Computed values

At the DFT (PBEsol) level, perovskite SrZrO3 with 6 Sn for Zr in 8 formula units (one quasi-random cell, stress-free, space group P21/m) (remark: not checked against measurements) shows a lowest Γ-point optical phonon frequency (40-atom cell, no LO-TO splitting) of 69 cm-1 and a maximum optical phonon frequency at Γ (40-atom cell, LO–TO splitting neglected) of 770 cm-1.